Calculated properties

Crystal & Space group & Case & Functional & Calculated band gap [eV] & measured \\
\hline
MgB6 & Pm-3m & - & HSE06 & 0.35 & - \\
V$_{5}$CuCo$_{4}$ & P4/mmm, #123 & - & r2SCAN-L & 0.00 & - \\
C$_{2}$I$_{4}$O$_{2}$Pt$_{2}$ & C2/c, #15 & P = 2 GPa & TASK & 2.12 & - \\
HgZn6Se7 & R3m & - & TASK & 1.52 & - \\
LiCN & Pnma, #62 & - & TM & 5.85 & - \\
SrHfTeO$_{6}$ & P312, #149 & - & GW (G0W0 from LDA) & 5.13 & - \\
CaIn$_{2}$S$_{4}$ & R3m, #160 & - & CAM-B3LYP & 4.43 & CaIn2S4 (Fd-3m): band gap = 1.98 eV \\
In$_{4}$Ga$_{2}$P$_{5}$As & P3m1, #156 & - & GW (G0W0 from HSE06) & 1.14 & - \\
Sr3Mg2Ag2Bi4 & P-3m1 & -2.4% biaxial strain in the (0001) plane & r2SCAN & 0.00 & - \\
WInO$_{4}$ & P$\bar{3}$m1, #164 & under biaxial strain of -2% in the (10$\bar{1}$0) plane & HSE06 & 4.84 & - \\
NbPt$_{6}$Sn & P4/mmm, #123 & - & vdW-DF & 0.00 & - \\
Al$_{5}$P$_{2}$As$_{3}$ & I$\bar{4}$m2, #119 & P = 1 GPa & r2SCAN & 1.74 & - \\
CH7P7O4 & Pc & -1% biaxial strain in the (100) plane & rVV10 & 1.28 & - \\
Co2Ni2CuAl5 & P2/m & - & LDA & 0.00 & - \\
WPt$_{4}$ & I4/m, #87 & (110) biaxial strain, ε$_{∥}$ = +2.4%, ε$_{⊥}$ = 0 & PBEsol & 0.00 & - \\
BaMgYTaO$_{6}$ & F$\bar{4}$3m, #216 & - & HSE06 & 4.55 & - \\
Cu2SiSe3 & Cc & - & N12-SX & 1.46 & - \\
RbRuSe2 & C2/c, #15 & at 1.5 GPa & r2SCAN & 0.00 & - \\
CdH12TeO9 & R3 & - & GLLB-SC & 7.07 & - \\
YInOSe$_{2}$ & P4/nmm, #129 & - & LDA & 0.66 & - \\
Y$_{2}$RePt$_{3}$Si$_{4}$ & P$\bar{4}$m2, #115 & (001) biaxial strain, ε$_{∥}$ = +4.5%, ε$_{⊥}$ = 0 & HISS & 0.00 & - \\
LiAgScAlS$_{4}$ & I$\bar{4}$, #82 & - & PBEsol & 2.25 & - \\
TiNiSi-type MnCoSi & - & under biaxial strain of +3% in the (001) plane & optB88-vdW & 0.00 & - \\
Sc$_{2}$Co$_{2}$Al & Immm, #71 & - & LDA & 0.00 & - \\